First-principles data

GGA-PBE predicts that Na5Li3O4 (P-43m, No. 215) (remark: doubtful: the cell and its end members may not have kept one structure) has a mixing energy relative to Li2O and Na2O in the Fm-3m structure of 115.9 meV per atom. PBEsol+D3(BJ) gives Na3LiO2 (Pn-3m, No. 224) (remark: doubtful: the cell and its end members may not have kept one structure) a mixing energy relative to Li2O and Na2O in the Fm-3m structure of 88.39 meV per atom.